## polar o-phase HfO₂ with Ce replacing 12.5% of the cations plane by plane, in adjacent cation planes normal to its b axis, stress-free, Hf28Ce4O64 cell, uniform polarization reversal with the polar and spacer layers swapping roles
DFT (LDA) results
remark: not checked against measurements; the band's highest image may be no saddle; another path to the same state is lower
switching barrier: 111.8 meV per formula unit

## polar orthorhombic (Pca21) Hf0.5Zr0.5O2 with N on 3.12% of the anion sites and compensating vacancies on 1.56% of the O sites, stress-free, one quasi-random Hf16Zr16O61N2 cell, uniform polarization reversal with the polar and spacer layers swapping roles
r2SCAN+rVV10 results
mean travel of the anions relative to the cations: 0.553 Å
effective charge of an anion over its travel: -1.99 e

## the reaction CH2CCHC* → CH2C* + CHC* on Ir(111)
optB88-vdW//rev-vdW-DF2 results
remark: not checked against measurements
reaction energy (each species adsorbed separately): 0.32 eV

## fluorinated β-Ga₂O₃(010), θ(F) = 11.6 nm⁻², ligand transfer F* + BBr3 → Br* + BFBr2, which hands Br to a top Ga atom (originally bonded to 3 F and 2 O), 1.37 nm² cell
r2SCAN+rVV10 results
remark: the surface is metastable, as it has a lower form
zero-point correction to the adsorption energy before reaction: 0.03 eV

## the aqueous oxidation of the Ge-Si bond of Ge(OSiH3)(SiH3)2-SiH3 (a cluster model of SiGe under its native oxide) by peracetic acid, 3 further explicit waters, etchant at 1 mol/L, an alternative to the lowest path found, one-step oxidation
LC-ωPBE-D3(BJ)/SMD//B3LYP-D4 results
remark: this method missed its lab check; ωB97M-V's barriers for Ge and SiGe are far above those from measured etch rates
Gibbs energy barrier at 25 °C (largest rise from the reactants or any minimum reached first): 114.9 kJ/mol

## In₃Ni₂ (P3̄m1)
DFT-PBEsol results
remark: not checked against measurements
ballistic conductance per area (across the (0001) plane): 0.446 ×10¹⁵ S/m²
ballistic conductance per area (across the (10-10) plane): 0.571 ×10¹⁵ S/m²
ballistic conductance per area (across the (11-20) plane): 0.557 ×10¹⁵ S/m²
ballistic conductance per area (across the (10-11) plane): 0.544 ×10¹⁵ S/m²
ballistic conductance per area (mean over all planes): 0.533 ×10¹⁵ S/m²

## TiSi2-type titanium digermanide, (001) top surface, current along [110], single crystal with fully diffuse surfaces, with a the shortest axis and c the longest
r2SCAN + a Boltzmann size-effect model results
remark: not checked against measurements; its bulk resistivity comes from a calculation that missed its lab check
thin-film resistivity at 295 K (5 nm thick): 22.7 μΩ cm
thin-film resistivity at 295 K (10 nm thick): 18.8 μΩ cm
thin-film resistivity at 295 K (20 nm thick): 16.6 μΩ cm

## WC(415̄3) twin GB (WC prototype)
DFT-r2SCAN results
remark: not checked against measurements
grain boundary energy: 4.048 J/m²
excess volume per area: 0.22 Å

## Tl-doped SiGe (F-43m, 6.25% of Ge sites substituted, 1.5×10²¹ cm⁻³), ordered alloy, periodic array of neutral dopants, at the undoped r2SCAN lattice, no spin-orbit coupling
TASK on r2SCAN geometries results
remark: not checked against measurements
spectral weight kept by the unfolded band (at the Fermi surface): 66 %
share of the band on Tl (at the Fermi surface): 12 %
share of the band on the replaced atom before doping (at the Fermi surface): 3.8 %

## O₃/hydroxylated α-Al₂O₃(0001), bridging OH density 15.3 nm⁻², coverage 0.73 per nm², intact
HSE06-D3//r2SCAN+rVV10 results
remark: not checked against measurements; the gap nearly closes, so it's sensitive to the cell and method
adsorption energy (negative if bound): -0.26 eV

## Cl-precovered (4.8 atoms/nm²) Si termination of tetragonal MoSi₂(112) with one H adatom added, 1.24 nm² cell
rev-vdW-DF2 results
shortest bond from adsorbate H to surface Mo: 1.76 Å
shortest bond from adsorbate H to surface Si: 1.86 Å

## clean (0001) surface of ruthenium, isopropoxodimethylaluminium adsorbed on a full inhibitor layer of aniline (bound by aniline → C6H6N* + ½ H2; 1.9 per nm²), 1.57 nm² cell
transition-state theory on optB88-vdW//r2SCAN+rVV10 results
remark: not checked against measurements; with estimated vibrations
Arrhenius activation energy of molecular desorption (250 °C): 1.84 eV
log10 of the rate constant of molecular desorption in s⁻¹ (150 °C): -2.4
log10 of the rate constant of molecular desorption in s⁻¹ (250 °C): 1.9
log10 of the rate constant of molecular desorption in s⁻¹ (350 °C): 4.7

## the gas-phase dissociative ionization e⁻ + SnF4(C2H4) → SnF3(C2H4)⁺ + F + 2 e⁻
r2SCAN-D4//ωB97X-D3(BJ) results
remark: not checked against measurements
thermochemical threshold energy at 0 K: 12.69 eV

## gaseous SnCl2(thf), thf: tetrahydrofuran
PBE0-D3(BJ) results
shortest Sn-Cl distance (centre to ligand): 2.399 Å
longest Sn-Cl distance (centre to ligand): 2.421 Å
Sn-O distance (centre to ligand): 2.333 Å
intrinsic atomic orbital charge on the central Sn: 0.75 e
Bader charge on the central Sn: 1.25 e

## a free-standing (-101) film of 8 cation layers cut from monoclinic (P21/c) HfO2, with 3 × (O replaced by NH) on each face per 35 Å² cell
PBEsol on r2SCAN+rVV10 geometries results
remark: not checked against measurements
surface energy (mean of both faces, relative to the crystal and free NH3 and H2O at 0 K): 2.70 J/m²
energy relative to the bulk monoclinic (P21/c) phase and free NH3 and H2O at 0 K: 730.6 meV per cation
energy change from the bare film (per O replaced by NH, taking up NH3 and giving off H2O, negative if favorable): 0.869 eV

## the aqueous cleavage of the Si-N bond of Si(OH)2-NH in the ring Si(OH)2NH(SiH2NH)2 (a cluster model of silicon nitride) by HF with H3O⁺, 3 further explicit waters, etchant at 1 mol/L, its parts already together, associative path
PBE0-D3(BJ)/SMD//B3LYP-D4 results
remark: this method missed its lab check
Gibbs energy of the reactant complex relative to the separated reactants (25 °C): 2.0 kJ/mol
Gibbs energy of the first transition state relative to the separated reactants (Si-F forms, 25 °C): 25.2 kJ/mol
Gibbs energy of the first intermediate relative to the separated reactants (adduct, 25 °C): -16.3 kJ/mol
Gibbs energy of the second transition state relative to the separated reactants (H transfer, 25 °C): -16.1 kJ/mol
Gibbs energy of the second intermediate relative to the separated reactants (adduct, 25 °C): -24.9 kJ/mol
Gibbs energy of the product complex relative to the separated reactants (25 °C): -81.7 kJ/mol

## an isolated pair of neutral Al and Rb atoms, lowest electronic state found, relative to the separate atoms
scalar-relativistic r2SCAN results
remark: not checked against measurements
interaction energy (0.2 Å apart): 9110.1 eV
interaction energy (0.25 Å apart): 5677.9 eV
interaction energy (0.3 Å apart): 3698.5 eV
interaction energy (0.35 Å apart): 2525.2 eV
interaction energy (0.4 Å apart): 1802.8 eV
interaction energy (0.45 Å apart): 1334.6 eV

## gaseous 1-C6H12⁺, doublet, cation of: 1-hexene
ωB97X-D3(BJ) results
zero-point energy: 4.483 eV

## pseudomorphic Re on bare θ-TaN(0001), ending in Ta
r2SCAN+rVV10 results
remark: this method missed its lab check on wetting; the slab's magnetism may be an artefact
energy per atom to add monolayer 1 from the unstrained bulk metal (negative if it wets): 0.25 eV
energy per atom to add monolayer 2 from the unstrained bulk metal: -0.02 eV
energy per atom to add monolayer 3 from the unstrained bulk metal: 0.32 eV
change in surface energy from the first monolayer, against the bulk metal: 0.53 J/m²
binding energy per atom of the first monolayer against free atoms (positive if bound): 7.71 eV

## Ta substituting for Ni at the Σ5 (310)[001] symmetric tilt grain boundary in NiAl with the CsCl structure, substituting on the most compressed Ni site, one solute atom per 0.78 nm²
DFT-r2SCAN results
remark: not checked against measurements
segregation energy from a substitutional site in bulk NiAl (negative if bound): -0.56 eV

## ML SnTe (structure type: SnS), at +4% strain along the zigzag axis with the other axis held, relaxed from a polar start
HSE06 on r2SCAN+rVV10 geometries results
remark: not checked against measurements; another form is lower than the polar one
calculated band gap: 1.24 eV

## disordered RuO₂/Ru(0001) with 3.8 OH nm⁻², a stand-in for ruthenium's native oxide, tricarbonyl(trimethylenemethane)ruthenium adsorbed on a full inhibitor layer of aniline (bound by aniline + OH* → C6H6N* + H2O; 3.8 per nm²), less one molecule per cell,, 1.57 nm² cell, gas at 10 Pa
transition-state theory on rev-vdW-DF2//r2SCAN+rVV10 results
remark: not checked against measurements; its electronic state is in doubt; one patch of a glass that a learned potential made; with estimated vibrations
log10 of the equilibrium fractional coverage by the intact molecule, ignoring reactions (250 °C): -6.9

## AuSc (Pm3̄m), r2SCAN structure
LAK + Boltzmann transport with a constant mean free path results
remark: not checked against measurements; the lattice has imaginary phonons at 295 K in one or more functionals
transverse orbital magnetoresistance Δρ/ρ (averaged over three axes, with field times mean free path at 100 T nm): 0.80 %
transverse orbital magnetoresistance Δρ/ρ (averaged over three axes, with field times mean free path at 1000 T nm): 18 %
longitudinal orbital magnetoresistance Δρ/ρ (averaged over three axes, with field times mean free path at 100 T nm): 0.18 %
longitudinal orbital magnetoresistance Δρ/ρ (averaged over three axes, with field times mean free path at 1000 T nm): 4.1 %

## H/Si(100)-(2×1) (1 ML, one H per dimer atom), Cl atom (in BCl2; bonded to B; one of 2 alike) of the adsorbed product of the step Si-H* + BCl3 → Si-BCl2* + HCl, coverage 0.85 per nm²
r2SCAN ΔSCF on r2SCAN+rVV10 geometries results
remark: not checked against measurements; the product may have lower forms
core-level Cl 2p3/2 binding-energy shift (relative to Cl bonded to B in gaseous BCl3): -2.17 eV
initial-state part of the Cl 2p3/2 shift (relative to Cl bonded to B in gaseous BCl3): -0.22 eV
final-state (screening) part of the Cl 2p3/2 shift (relative to Cl bonded to B in gaseous BCl3): -1.95 eV